Computed values

reaction Rh(Me-amd)(CO)2* → Rh(CO)2* + Me-amd* on Rh(111), Me-amd: N,N'-dimethylacetamidinate / RPBE//rev-vdW-DF2 (remark: this method puts whole depositions too far uphill) / surface reaction energy ΔE, each adsorbate in its own cell -0.31 eV
reaction MoH2(EtCp)2(g) + 4 chd(g) → Mo(s) + 4 C6H6(g) + 7 C2H4(g), chd: 1,3-cyclohexadiene / ωB97M(2) with measured sublimation enthalpies (remark: the same calculation in ωB97M-V missed its lab check) / reaction enthalpy ΔH at T = 298 K 1.64 eV
bare Ru(0001), trimethylaluminium adsorbed on a full inhibitor layer of butanethiol (bound by BuSH → C4H9S* + ½ H2; 5.7 per nm²), less one molecule per cell,, 1.57 nm² cell / r²SCAN+rVV10 / shortest H···H distance between the molecule and an inhibitor 2.19 Å / precursor Al height above the top non-hydrogen atom of the undisturbed layer 1.2 Å / Bader charge of the adsorbate 0.01 e
YAl3N4 (Cm), Ga substitutional on Y, an ordered alloy / DFT-r2SCAN / Bader charge of the Ga atom in charge state +2 1.52 e / Bader charge of the Ga atom in charge state 0 1.62 e
a-InZnO (In:Zn = 1:3), Zn atom (bonded to 4 O at 1.87 to 2.05 Å), defect-free, quenched sample 3 / LAK on r²SCAN geometries (remark: such values missed their lab check; a learned potential made the glass) / ⁶⁷Zn quadrupolar coupling constant C_Q -27.4 MHz
methylated amorphous SiO2 (a model of SiOCH), with 2.8 Si-CH3 and 1.4 OH per nm², reaction O-H* + HfCpCl3 → O-HfCl3* + CpH (HfCpCl3 = trichloro(cyclopentadienyl)hafnium), 1.45 nm² cell / HSE06-D3(BJ)//r²SCAN+rVV10 (remark: r2SCAN+rVV10 missed its lab check on barriers; one patch of a glass that a learned potential made; the slab may have a lower form) / reaction barrier from the adsorbed state 1.28 eV / E_TS − E(separated reactants) 0.38 eV
nonpolar orthorhombic Pbcn polymorph of HfO2 at an Y cation fraction of 6.25% and a compensating O-vacancy site fraction of 1.56%, stress-free, one quasi-random Hf30Y2O63 cell / r²SCAN+rVV10 / Bader charge of Y (average) 2.25 e / Bader charge of Hf (average) 2.73 e / Bader charge of O (average) -1.37 e
amorphous Al2O3 bearing 7.2 fluorine atoms per square nanometer, Cl atom (bonded to Ti, and to Al of the surface; Cl-Ti 2.66 Å, Cl-surface Al 2.30 Å) of intact adsorbed TiCl4, coverage 0.90 per nm² / PBEsol ΔSCF on r²SCAN+rVV10 geometries (remark: its lab check passed, but had no case like this; one small patch, and a learned potential made the glass; the surface is metastable, as it has a lower form; partly dissociated, with a bond stretched by over 18%; a bond of the surface opens) / Cl 2p3/2 XPS binding energy referred to the vacuum level of the surface before adsorption and calibrated to a single measured peak 205.99 eV
reaction C2HF5(g) + e⁻ → CHF2CF2⁻(g) + F(g), parent molecule: pentafluoroethane / B2GP-PLYP-D3(BJ)//ωB97X-D3(BJ) (remark: not checked against measurements) / minimum energy thermochemically required for the reaction at 0 K 3.74 eV
interstitial molecular N2 in amorphous InGaZnO4 quenched at 270 K/ps, at a site beside a void where it rests at charge 0 as an N2 molecule, with N bonded to In at 2.62 Å, and N bonded to no metal, Fermi level at the conduction band minimum, against N2 gas / HISS (remark: a learned potential made the glass; not checked against measurements; without dispersion; one site in one model) / E_f (q = 0) 0.47 eV
electron-induced dipolar dissociation of gaseous SiH2(NH2)2 into SiH2(NH2)⁺ and NH2⁻ / B2GP-PLYP-D3(BJ)//ωB97X-D3(BJ) (remark: not checked against measurements) / minimum energy thermochemically required for the reaction at 0 K 10.48 eV
Al(N(CH3)2)Cl2(ad) dissociation to Al(N(CH3)2)Cl(ad) + Cl(ad) over Al3Ta(110) (Al termination) / rev-vdW-DF2 / aluminum-chlorine distance in the activated complex (bond being broken) 3.12 Å / magnitude of the imaginary vibrational wavenumber at the saddle point, slab kept rigid 59 cm-1 / q_ads(TS), net Bader charge -1.16 e / ZPE correction to E_a,fwd -0.02 eV
a-InGaO (In:Ga = 2:1), O atom (bonded to 3 Ga; to 1 In and 2 Ga without the defect; 3.14 Å from the defect) at interstitial H (charge -1; as a hydroxyl; nearest metals Ga at 2.4 Å, In at 2.7 Å, In at 2.8 Å, In at 2.8 Å and In at 3.2 Å) / HSE06 on r²SCAN geometries (remark: such values missed their lab check; a learned potential made the glass; it may ionize in a larger cell; metals trap two of the electrons, and in HSE06 such forms are almost never as stable as charge +1) / ¹⁷O quadrupolar coupling constant C_Q 5.44 MHz
loss of one H atom from adsorbed CH3NCH2 to the Cu(111) surface, leaving CH2NCH2* and H* / rev-vdW-DF2 (remark: this method missed its lab check) / activation energy from the adsorbed reactant 1.13 eV / E_TS relative to the gas-phase reactant 0.35 eV
MeCHO adsorbed on TiN(111), with a full layer of O in the places of the next N, and H on one O in three, coverage 1.08 per nm², intact / vdW-DF2 (remark: not checked against measurements; an idealized termination) / adsorption energy, defined as E(adsorbate/surface) − E(surface) − E(free adsorbate) -0.54 eV
4H-SiC(0001) with bilayer-height steps and H termination away from the reaction site, reaction Br* + H* → HBr(g) (recombinative desorption) at an atom of a step's edge and the lower terrace's nearest (C-Br and Si-H), 2.62 nm² cell / rev-vdW-DF2//r²SCAN+rVV10 (remark: not checked against measurements; a state with two lone dangling bonds may have a lower, spin-polarized form) / reaction energy ΔE_r to the isolated products 2.63 eV
zb-Al0.75Sc0.25N:Gd with Gd on 16.7% of cation sites, stress-free, one quasi-random Al28Sc12Gd8N48 cell / DFT-PBEsol (remark: not checked against measurements) / relative energy (wurtzite phase = 0) 109.0 meV per formula unit
*SiICH3 → *SiCH3 + *I on t-WSi2(112) (tetragonal phase, Si-terminated) / optB88-vdW//rev-vdW-DF2 (remark: the same calculation in rev-vdW-DF2 missed its lab check; the saddle is mainly another motion than the bond's breaking) / activation energy from the adsorbed reactant 0.15 eV
Si(111), with one H on each top Si atom, etch step (*Si)SiH(OH)2 + HF(g) → *SiH + SiHF(OH)2(g) (HF breaking the last Si-Si back bond), 1.15 nm² cell / HSE06-D3(BJ)//r²SCAN+rVV10 (remark: not checked against measurements) / ΔE_ads prior to reaction (< 0 when bound) -0.44 eV / ΔE (separated reactants → separated products) -1.12 eV / relative energy of the adsorbed product state (separated reactants = 0) -1.40 eV / desorption energy of the gas-phase product 0.28 eV
unsupported 8-cation-layer ZrO2 (112) slab cleaved from the tetragonal P42/nmc phase, indexed on a 3.6 × 3.6 × 5.2 Å cell, with 3 H2O taken up on each face per 37 Å² cell / r²SCAN+rVV10 (remark: the same calculation in HSE06 missed its lab check; it may have no barrier to the lower form; some molecules are loosely bound and turn easily; sensitive to the arrangement of H; only metastable; the k-mesh can miss a band edge) / ionization energy from the bulk VBM averaged over both surfaces 7.24 eV
CH3N(CH)N(a) → CH3NN(a) + CH(a) on the platinum (111) surface / r²SCAN+rVV10//rev-vdW-DF2 (remark: the same calculation in rev-vdW-DF2 missed its lab check) / activation energy from the adsorbed reactant 0.80 eV
reaction Ru(chd)(CO)3* → Ru(cyclo[CH2CHCHCHCHCH])(CO)3* + H* on Al-terminated RuAl(100), chd: 1,3-cyclohexadiene / RPBE//rev-vdW-DF2 (remark: an adsorbed state has a lower form, perhaps behind a barrier; the barrier may be too low, as DFT didn't follow the whole path; the reactant is unbound in this method, so this means little) / activation energy from the adsorbed reactant 0.70 eV
amorphous In-Ga-Zn-O (In:Ga:Zn = 1:1:2), Zn atom (bonded to 4 O; to 5 O without the defect; 2.32 Å from the defect) at an O vacancy (charge +2; the missing O was bonded to 1 In and 3 Zn; nearest metals In at 2.1 Å, Zn at 2.3 Å, Zn at 2.5 Å, Zn at 2.8 Å and Ga at 3.4 Å) / DFT-r2SCAN (remark: such values missed their lab check; a learned potential made the glass) / ⁶⁷Zn quadrupolar coupling constant C_Q 23.6 MHz / electric field gradient asymmetry parameter 0.20
gas-phase electron-impact dissociative ionization PN + e⁻ → P⁺ + N + 2e⁻, parent molecule: phosphorus mononitride / PBE0-D3(BJ)//ωB97X-D3(BJ) (remark: not checked against measurements) / minimum energy thermochemically required for the reaction at 0 K 16.42 eV
the reaction Ir(CH2CHCH2)(CO)3* + O* → Ir(CH2CHCH2)(CO)2* + CO2* on Ir(211) / harmonic transition-state theory on RPBE//rev-vdW-DF2 (remark: a lower path, on which other bonds change too, may exist; the barrier may be far too high, as the path may not begin at the reactant's lowest pose; only an estimate, as no saddle converged) / log₁₀(k_1/s⁻¹), forward step, per site with θ = 1 for each adsorbed reactant, T = 200 °C -5.8 / log₁₀(k_1/s⁻¹), forward step, per site with θ = 1 for each adsorbed reactant, T = 300 °C -2.6 / log₁₀(k_1/s⁻¹), forward step, per site with θ = 1 for each adsorbed reactant, T = 400 °C -0.3 / 300 °C reverse rate constant per site at unit coverages, log10(k/s⁻¹) -16.0
(Zn, V) co-doped layered hexagonal AlN with 8.33% Zn and 4.17% V on the cation sites, layers held flat, stress-free, one quasi-random Al42Zn4V2N48 cell / DFT (LDA) (remark: not checked against measurements) / unit-cell dimension a 3.283 Å / c lattice parameter 4.156 Å
gas-phase dissociative ionization e⁻ + AlMe2(NEtMe) → AlMe2⁺ + NEtMe + 2 e⁻ / r²SCAN-D4//ωB97X-D3(BJ) (remark: not checked against measurements) / minimum energy thermochemically required for the reaction at 0 K 10.00 eV
rock salt Al0.75Sc0.25N with Y on 12.5% of the cation sites, stress-free, one quasi-random Al30Sc12Y6N48 cell / DFT (LDA) (remark: the same calculation in r2SCAN+rVV10 missed its lab check) / relative energy (wurtzite phase = 0) 85.5 meV per formula unit
gaseous Sn(NEtMe)3⁻, singlet, anion of: tris(ethylmethylamido)tin / ωB97X-D3(BJ) / ZPVE 8.937 eV
cell of 16 MgO formula units in the NaCl structure with 2 Ba substituting for Mg, one quasi-random cell, stress-free, space group Fmm2, pseudocubic axes a ≤ b ≤ c / DFT (LDA) (remark: the same calculation in PBEsol on the r2SCAN+rVV10 structure missed its lab check; the rock-salt cell is partly reconstructed) / optical relative permittivity parallel to a 3.49 / clamped-ion permittivity along the b axis 3.57 / clamped-ion dielectric constant in the c direction 3.57
S at the coincidence-lattice interface between Rh(111) and Si-terminated 3C-SiC(111), substituting on the most compressed Rh site, one solute atom per 0.75 nm², matched at 4:3 surface cells, rotated by 30°, SiC strained by 0.7% and 0.7% / DFT-r2SCAN (remark: not checked against measurements; an idealized interface, with no sites tried inside the SiC) / energy of the segregated solute minus that of the solute on a substitutional site in bulk Rh -0.30 eV
wurtzite GaN alloyed with Sc at 8.33% of the cation sites, (0001) film at +1% biaxial strain, one quasi-random Ga44Sc4N48 cell, uniform polarization reversal through the layered hexagonal structure / HSE06 on r²SCAN+rVV10 geometries (remark: not checked against measurements) / ferroelectric switching energy barrier 466.8 meV per formula unit